{"formula": "lithium strontium arsenide (Li₄SrAs₂)", "sg": "R3̄m", "xc": "DFT-r2SCAN", "E_form [eV per atom]": -1.01}